At the PBEsol with a finer k-mesh on r²SCAN+rVV10 geometries level, a shorted capacitor of tetragonal (P4mm) BaTiO3 (001) between RuO2-ended SrRuO3(001) electrodes (17 cation planes thick, ending in BaO, cubic perovskite SrRuO3 strained to fit the film, abrupt single-domain model, with Pb in place of all the outermost cations at its top interface) (remark: not checked against measurements) shows an energy difference between polarization states (up minus down) of 0.03 J m-2.
According to HSE06, Ir_Si in Si-I (in the q = +1 charge state) (remark: from a small supercell, whose images affect the defect strongly) has an interatomic separation r(Ir-Si) for the 4 Si atoms closest to Ir of 2.33 Å and a force constant k of the Ir–Si stretch (4 nearest Si atoms) of 9.9 eV/Å².
According to LAK on r²SCAN geometries, an O atom (bonded to 1 Ga and 2 Zn; 3.47 Å from the defect) at an O vacancy holding two H (charge +2; as one H on metal and a hydroxyl; the missing O was bonded to 2 Ga and 1 Zn; nearest metals Ga at 1.7 Å, Ga at 2.1 Å, Zn at 2.2 Å, Zn at 3.3 Å and Zn at 3.5 Å) in amorphous Ga-Zn oxide (Ga:Zn = 1:1) (remark: such values missed their lab check; a learned potential made the glass) has a ¹⁷O C_Q of 5.30 MHz.
At the r²SCAN+rVV10 on r²SCAN geometries level, the recoil ejection of Cl from the surface of initially bare TiN(100), then modified (N replaced by 3 Cl: 2.8 per nm²) (outermost Cl atom with 2 Cl-Ti bonds to the surface, recoil along the outward surface normal, 0.71 nm² cell, 0 K) (remark: not checked against measurements) shows a neutral Cl removal energy at frozen geometry of 5.11 eV.
According to r2SCAN, C_O in monoclinic HfO2 (P21/c, monoclinic) (charge +4, at a 3-fold site of O, C1 symmetry, local vibrational mode: the 2nd highest of 3, mainly a stretch of O-C) has a fraction of the mode's kinetic energy localized on the defect's C atom of 0.67, a fractional contribution to the kinetic energy of the mode from one oxygen atom located 1.33 Å from the defect carbon of 0.27 and a fractional contribution to the kinetic energy of the mode from one oxygen atom located 1.30 Å from the defect carbon of 0.04.
At the PBE0-D3(BJ)//ωB97X-D3(BJ) level, the gas-phase dissociative ionization e⁻ + Hf(tBu)(OMe)3 → Hf(OMe)3⁺ + tBu + 2 e⁻ (remark: not checked against measurements) shows a minimum energy thermochemically required for the reaction at 0 K of 8.70 eV.
According to r²SCAN ΔSCF, an In atom (neighbours O at 2.13, 2.14, 2.18, 2.20, 2.20 and 2.26 Å; nearest metal Ga at 3.04 Å; 3.17 Å from the defect) at interstitial H (charge +1; as a hydroxyl; nearest metals Ga at 2.4 Å, In at 2.7 Å, Ga at 2.8 Å, In at 2.8 Å and In at 2.8 Å) in amorphous oxide with a metal composition of In:Ga:Zn = 4:2:3 (remark: not checked against measurements; a learned potential made the glass; without the cell's charged background, about 0.2 eV higher per unit of positive charge) has an E_B(In 3d) − ⟨E_B(In 3d, defect-free film)⟩ of -0.42 eV.
At the r²SCAN+rVV10 level, wurtzite AlN with Be on 12.5% of the cation sites and compensating vacancies on 4.17% of the N sites (stress-free, one quasi-random Al42Be6N46 cell) shows an effective coordination number of Al of 3.9, a mean bond distance of Al to its bonded neighbours of 1.882 Å, an effective coordination number of Be of 3.1, a mean bond distance of Be to its bonded neighbours of 1.712 Å, an effective coordination number of N of 3.9 and a mean bond distance of N to its bonded neighbours of 1.857 Å.
At the scalar-relativistic MP2 level, the Li–Cl pair (neutral atoms, isolated) (zero of energy at infinitely separated atoms, lowest electronic state obtained) (remark: not checked against measurements) shows a potential energy of interaction with the atoms 0.4 Å apart of 306.4 eV, a potential energy of interaction with the atoms 0.45 Å apart of 224.0 eV, a potential energy of interaction with the atoms 0.5 Å apart of 166.4 eV, a potential energy of interaction with the atoms 0.6 Å apart of 97.06 eV, a potential energy of interaction with the atoms 0.7 Å apart of 61.35 eV and a potential energy of interaction with the atoms 0.8 Å apart of 41.75 eV.
At the r²SCAN + a Boltzmann size-effect model level, Au2ScAl (Fm-3m, cubic) ((110) single crystal, in-plane transport perpendicular to [1-10], fully diffuse surface scattering (p = 0)) (remark: not checked against measurements; its bulk resistivity comes from a calculation that missed its lab check; the phonons aren't converged; the lattice has imaginary phonons at 295 K in one or more functionals) shows a film resistivity ρ at t = 5 nm, T = 295 K of 49.2 uOhm cm, a film resistivity ρ at t = 10 nm, T = 295 K of 45.7 uOhm cm and a film resistivity ρ at t = 20 nm, T = 295 K of 44.0 uOhm cm.
According to transition-state theory with Eckart tunneling on ωB97M-V//ωB97X-D3(BJ), the bimolecular gas-phase exchange RuCl2(CO)3 + Si2H6 → RuHCl(CO)3 + SiH3SiH2Cl (remark: not checked against measurements; overstated, as the saddle lies below the reactants) has a common logarithm of the limiting high-pressure reaction probability per collision at 100 °C of 0.0, a common logarithm of the limiting high-pressure reaction probability per collision at 200 °C of -0.1, a common logarithm of the limiting high-pressure reaction probability per collision at 300 °C of -0.7 and a common logarithm of the limiting high-pressure reaction probability per collision at 400 °C of -1.4.
According to transition-state theory on r²SCAN+rVV10 (no better than guessing on published processes), the initial uptake of Ge2H6 with no inhibitor on Si0.5Ge0.5(100)-(2×1), with one Cl on each dimer atom versus amorphous SiO2 with 4.1 OH per nm² (precursor partial pressure 10 Pa) (remark: this method missed its lab check on sticking probabilities; first steps on ideal surfaces, not a film's selectivity; one patch of a glass that a learned potential made; the limits are for a further step that takes 1 s or no time; the slab has a lower form; this approach missed its lab check on selectivity; uptake on Cl-terminated SiGe may be too low) has a lower limit of the log10 uptake rate ratio (Cl-terminated SiGe to SiO2) at 400 °C of -5.3, a lower limit of the log10 uptake rate ratio (Cl-terminated SiGe to SiO2) at 500 °C of -6.4, a lower limit of the log10 uptake rate ratio (Cl-terminated SiGe to SiO2) at 600 °C of -7.1, a log10 uptake rate ratio (Cl-terminated SiGe over SiO2, 400 °C, upper bound) of 0.3, a log10 uptake rate ratio (Cl-terminated SiGe over SiO2, 500 °C, upper bound) of 0.3 and a log10 uptake rate ratio (Cl-terminated SiGe over SiO2, 600 °C, upper bound) of 0.3.
At the transition-state theory on rev-vdW-DF2//r²SCAN+rVV10 (no better than guessing on published processes) level, the initial uptake of (cyclopentadienyl)tris(dimethylamido)hafnium after the inhibitor butylphosphonic acid (100 Pa; a full layer wherever it stays) on bare Cu(111) versus amorphous HfO2 with 6.7 OH per nm² (precursor at 10 Pa) (remark: this method missed its lab check on sticking probabilities; first steps on ideal surfaces, not a film's selectivity; one patch of a glass that a learned potential made; the limits are for a further step that takes 1 s or no time; this approach missed its lab check on selectivity; uptake on Cu(111) is rough; uptake on HfO2 is rough) shows a minimum log10 ratio of the uptake rate on Cu(111) to that on HfO2 at 150 °C of -39.2, a minimum log10 ratio of the uptake rate on Cu(111) to that on HfO2 at 250 °C of -30.9, a minimum log10 ratio of the uptake rate on Cu(111) to that on HfO2 at 350 °C of -25.2, an upper estimate of log10 of the uptake rate on Cu(111) relative to HfO2 at 150 °C of -2.1, an upper estimate of log10 of the uptake rate on Cu(111) relative to HfO2 at 250 °C of -0.9 and an upper estimate of log10 of the uptake rate on Cu(111) relative to HfO2 at 350 °C of -0.1.
According to PBE0-D3(BJ)//ωB97X-D3(BJ), the gas-phase dissociative electron attachment e⁻ + Nb(OMe)2 → Nb(OMe) + OCH3⁻ (remark: not checked against measurements) has a minimum energy thermochemically required for the reaction at 0 K of 3.61 eV.
According to r²SCAN+rVV10, Al on Mo's site in 2H-MoSe2 (P63/mmc) has a QTAIM charge of the Al atom with the defect in the 0 charge state of 2.25 e, a QTAIM charge of the Al atom with the defect in the -1 charge state of 2.25 e, a QTAIM charge of the Al atom with the defect in the -2 charge state of 2.27 e and a QTAIM charge of the Al atom with the defect in the -3 charge state of 2.28 e.
According to DD-r²SCAN, a vacancy of In next to interstitial H in zinc-blende InP (F-43m) (in its lowest form at each charge) has a P_min (q = -2, E_F at VBM), lowest principal value of the elastic dipole tensor P_ij (P > 0 for expansion) of -7.3 eV, a second-largest principal value of the elastic dipole tensor P_ij at q = -2 with the Fermi level at the valence band edge (positive sign for expansion) of -5.2 eV and a P_1 in the -2 charge state for E_F = E_v (elastic dipole principal values ordered P_1 ≥ P_2 ≥ P_3, positive for dilatation of the crystal) of -5.2 eV.
At the RPBE//rev-vdW-DF2 level, Al(C2H5)(dmap) adsorbed on Al-terminated θ-CuAl2(001) (dmap: 1-dimethylamino-2-propoxide) (remark: the same calculation in rev-vdW-DF2 missed its lab check) shows a formation energy E_f with respect to solid aluminum and gaseous CH4, H2O, NH3 and H2 of 5.74 eV.
At the r2SCAN level, cation-codoped polar orthorhombic HfO2 containing Y (3.12% of cation sites) and Ta (3.12% of cation sites) (0 GPa, Hf30YTaO64 quasirandom supercell, single configuration, single domain, 1-axis on the long axis, 3-axis on the polarization vector as defined from cubic fluorite) (remark: not checked against measurements) shows an elastic stiffness constant C11 of 376 GPa, an elastic stiffness constant C22 of 412 GPa, an elastic stiffness constant C33 of 403 GPa, an elastic stiffness constant C23 of 132 GPa, an elastic stiffness constant C13 of 108 GPa and an elastic stiffness constant C12 of 144 GPa.
At the ωB97M-V without VV10//ωB97X-D3(BJ) level, gaseous AlFCl2 (name: dichlorofluoroaluminium) shows a μ_tot of 0.48 D.
According to harmonic transition-state theory on optB88-vdW//rev-vdW-DF2, the dissociation of adsorbed MoOBr3 into adsorbed MoOBr2 and Br on Mo/Si-terminated tetragonal MoSi2(110) (remark: the same calculation in rev-vdW-DF2 missed its lab check on barriers) has a log10(k_f/s⁻¹) at 200 °C of 10.3, a log10(k_f/s⁻¹) at 300 °C of 10.7, a log10(k_f/s⁻¹) at 400 °C of 11.0 and a log10 k_b (s⁻¹ per site, unit coverages) at 300 °C of 10.9.
According to HSE06, interstitial Cl in ferroelectric LiTaO3 (R3c) has a nearest-neighbour Cl–O distance, charge state +5 of 1.55 Å and a nearest-neighbour Cl–Li distance, charge state -1 of 2.11 Å.
At the r²SCAN+rVV10 level, Hf0.5Zr0.5O2 in the tetragonal P42/nmc phase with 3.12% silicon substitution on the cation sublattice (fully relaxed Zr16Hf15SiO64 supercell, one special quasi-random structure) (remark: this method missed its lab check) shows an energy difference from the polar Pca2_1 phase, E − E(Pca2_1) of 5.5 meV per formula unit.
At the r²SCAN on r²SCAN+rVV10 geometries level, a Cl atom (bonded to Mo; accepting an H bond from O) of intact adsorbed MoOCl4 on hydroxylated (0001) surface of α-Al2O3 with a bridging OH density of 15.3 nm⁻² (at a coverage of 0.73/nm²) (remark: a bond of the surface opens) shows a ground-state QTAIM charge of Cl of -0.61 e.
At the RPBE//r²SCAN+rVV10 level, the reaction Ta-O-H* + Hf(NMe2)4 → Ta-O-Hf(NMe2)3* + HNMe2 (next cycle's ligand exchange; following O-H* + TaCl5 → O-TaCl4* + HCl and then O-TaCl4* + H2O → O-TaCl3(OH)* + HCl and then O-TaCl3(OH)* + H2O → O-TaCl2(OH)2* + HCl and then O-TaCl2(OH)2* + H2O → O-TaCl(OH)3* + HCl and then O-TaCl(OH)3* + H2O → O-Ta(OH)4* + HCl; the grafted Ta is bonded to one O and one OH of the surface) on hydroxylated α-cristobalite SiO2(101) with 4.9 single silanols per nm² (in-plane supercell area 1.63 nm²) (remark: not checked against measurements) shows a reaction energy from separated reactants to separated products of -0.94 eV, an energy change from separated reactants to products still adsorbed on the surface of -0.76 eV and an energy required to desorb the gaseous product of -0.18 eV.
At the scalar-relativistic r²SCAN level, the Se–Te pair (neutral atoms, isolated) (Φ = V/V_C, with V_C the bare-nucleus Coulomb repulsion, lowest electronic state found) (remark: not checked against measurements) shows a Coulomb screening function at an internuclear distance of 0.3 Å of 0.123, a Coulomb screening function at an internuclear distance of 0.35 Å of 0.0977, a Coulomb screening function at an internuclear distance of 0.4 Å of 0.0785, a Coulomb screening function at an internuclear distance of 0.45 Å of 0.0622, a Coulomb screening function at an internuclear distance of 0.5 Å of 0.0501 and a Coulomb screening function at an internuclear distance of 0.6 Å of 0.0342.
At the HSE06 + Boltzmann transport with a constant mean free path level, Ca3Ni7B2 (R-3m, rhombohedral) (r²SCAN geometry) (remark: the same calculation in r2SCAN missed its lab check; so anisotropic that a polycrystal's value can lie far from the mean) shows an initial slope dρ_H/dB of the ordinary Hall resistivity for B ∥ a at 295 K (negative if electron-like) of -23.2 ×10⁻¹⁰ m³/C, a normal Hall coefficient at 295 K in a weak magnetic field parallel to c (negative for n-type conduction) of -13.6 ×10⁻¹⁰ m³/C and an ordinary ⟨R_H⟩ (295 K, B → 0, orientation average) of -20.0 ×10⁻¹⁰ m³/C.
At the rev-vdW-DF2//r²SCAN+rVV10 level, the reaction C3H7Cl2Si* + H2O → C3H8Cl2OSi + H* at a full inhibitor layer of trichloro(propyl)silane (bound by Si(nPr)Cl3 + H* → SiC3H7Cl2* + HCl; 2.6 per nm²) on amorphous Si3N4 with surface densities of 4.3 NH2 and 4.3 NH per nm² (in-plane cell area 1.16 nm²) (remark: r2SCAN+rVV10 missed its lab check on layers' densities and losses; its edge-sharing tetrahedra may be unusually reactive; one patch of a glass that a learned potential made; the slab has a lower form) shows a final-state energy with products adsorbed, relative to reactants at infinite separation of -0.59 eV, a reaction energy from the separated reactants to the separated products of 0.13 eV and an energy of desorption of the volatile product of 0.72 eV.
According to DD-PBE0 on HSE06 geometries, F_i-H_i in InGaZnO4 (P2/m, monoclinic) (S = 1/2 center in charge state +1, symmetry close to C1, host with ordered rows of Ga and Zn) (remark: a lower, rearranged state exists) has a total fluorine spin population of 0.01 electrons, a total gallium spin population of -0.02 electrons, a total hydrogen spin population of 0.00 electrons, a total indium spin population of 0.00 electrons, a total oxygen spin population of 1.00 electrons and a total zinc spin population of 0.01 electrons.
At the harmonic transition-state theory on r²SCAN+rVV10//rev-vdW-DF2 level, the dissociation of adsorbed SiH2Cl into adsorbed SiHCl and H on W(110) (remark: the same calculation in rev-vdW-DF2 missed its lab check on barriers) shows a log10 k_b (s⁻¹ per site, unit coverages) at 300 °C of 8.2.
At the scalar-relativistic CCSD(T) level, the Ge–Cd pair (neutral atoms, isolated) (zero of energy at infinitely separated atoms, lowest electronic state obtained) (remark: not checked against measurements) shows a potential energy of interaction with the atoms 0.7 Å apart of 719.2 eV, a potential energy of interaction with the atoms 0.8 Å apart of 444.9 eV, a potential energy of interaction with the atoms 0.9 Å apart of 281.6 eV, a potential energy of interaction with the atoms 1 Å apart of 175.6 eV, a potential energy of interaction with the atoms 1.1 Å apart of 109.3 eV and a potential energy of interaction with the atoms 1.2 Å apart of 68.75 eV.
According to LAK + Boltzmann transport with a constant relaxation time, Mo (Im-3m) (r2SCAN structure) (remark: the same calculation in r2SCAN missed its lab check on Hall coefficients for a constant mean free path; the mean Hall coefficient's sign depends on the scattering that is assumed) has an ordinary low-field Hall coefficient R_H at 295 K (negative for electrons) of 0.836 ×10⁻¹⁰ m³/C.
According to PBE0-D3(BJ)//ωB97X-D3(BJ), the protonolysis reaction SiH2Cl2(g) + (CH3)3CNH2(g) → SiH2ClNHC(CH3)3(g) + HCl(g) has a ΔH_r(T = 298 K) of 24.1 kJ mol⁻¹.